Task: estimate the r2SCAN+rVV10 result for CuGe2N3 [Cmc21].
Answer: net magnetic moment μ 0.00 μB/atom

Task: estimate the DFT-HSE06 result for wurtzite BP [P6₃mc].
Answer: net magnetic moment μ 0.00 μB/atom

Task: estimate the DFT-r2SCAN result for Y3CuO6 [P-1].
Answer: net magnetic moment μ 0.00 μB/atom

Q: What does DFT-r2SCAN give for Ti₁₂Co₁₃ZnAl₃₃ [P4/mmm]?
A: The net magnetic moment μ is 0.00 μB/atom.